## MnZrF6 in R-3
r2SCAN+U results
mean force-constant self-term for Mn: 165 N/m
mean force-constant self-term for Zr: 477 N/m
mean force-constant self-term for F: 115 N/m

## CuZnCr4Se8 in F-43m
r2SCAN results
mean force-constant self-term for Cu: 77 N/m
mean force-constant self-term for Zn: 96 N/m
mean force-constant self-term for Cr: 154 N/m
mean force-constant self-term for Se: 133 N/m

## Ba3Sr2CaTe6 in C2/m
r2SCAN+rVV10 results
mean force-constant self-term for Ba: 64 N/m
mean force-constant self-term for Sr: 63 N/m
mean force-constant self-term for Ca: 47 N/m
mean force-constant self-term for Te: 62 N/m

## CsBiMo2O8 in P-3
r2SCAN results
mean force-constant self-term for Cs: 25 N/m
mean force-constant self-term for Bi: 166 N/m
mean force-constant self-term for Mo: 976 N/m
mean force-constant self-term for O: 235 N/m

## YFeCo3B in P6/mmm
r2SCAN results
mean force-constant self-term for Y: 110 N/m
mean force-constant self-term for Fe: 143 N/m
mean force-constant self-term for Co: 158 N/m
mean force-constant self-term for B: 166 N/m

## SrCoIrO6 in P312
r2SCAN+U results
mean force-constant self-term for Sr: 85 N/m
mean force-constant self-term for Co: 443 N/m
mean force-constant self-term for Ir: 694 N/m
mean force-constant self-term for O: 217 N/m

## dolomite-type BaTi(BO3)2 in R-3
r2SCAN results
mean force-constant self-term for Ba: 77 N/m
mean force-constant self-term for Ti: 361 N/m
mean force-constant self-term for B: 608 N/m
mean force-constant self-term for O: 322 N/m

## CrW2Te2Se4 in Pc
r2SCAN+rVV10 results
mean force-constant self-term for Cr: 148 N/m
mean force-constant self-term for W: 349 N/m
mean force-constant self-term for Te: 111 N/m
mean force-constant self-term for Se: 195 N/m

## Pr(HCO2)3 in R3m
r2SCAN results
mean force-constant self-term for Pr: 209 N/m
mean force-constant self-term for H: 223 N/m
mean force-constant self-term for C: 931 N/m
mean force-constant self-term for O: 420 N/m

## Sr3CaO4 in Pm-3m
r2SCAN results
mean force-constant self-term for Sr: 140 N/m
mean force-constant self-term for Ca: 91 N/m
mean force-constant self-term for O: 95 N/m

## CuRhSiS4 in Imma
r2SCAN results
mean force-constant self-term for Cu: 78 N/m
mean force-constant self-term for Rh: 327 N/m
mean force-constant self-term for Si: 191 N/m
mean force-constant self-term for S: 197 N/m

## FePO4 in Cmcm
r2SCAN+U results
mean force-constant self-term for Fe: 242 N/m
mean force-constant self-term for P: 965 N/m
mean force-constant self-term for O: 344 N/m

## Rb6OTe2 in P-3m1
r2SCAN+rVV10 results
mean force-constant self-term for Rb: 31 N/m
mean force-constant self-term for O: 61 N/m
mean force-constant self-term for Te: 36 N/m

## Na2CrF4 in P21/c
r2SCAN+U results
mean force-constant self-term for Na: 55 N/m
mean force-constant self-term for Cr: 259 N/m
mean force-constant self-term for F: 93 N/m

## PtS2 in Fd-3m
r2SCAN results
mean force-constant self-term for Pt: 354 N/m
mean force-constant self-term for S: 175 N/m

## Cs2PdH4 in P42/mnm
r2SCAN+rVV10 results
mean force-constant self-term for Cs: 28 N/m
mean force-constant self-term for Pd: 290 N/m
mean force-constant self-term for H: 75 N/m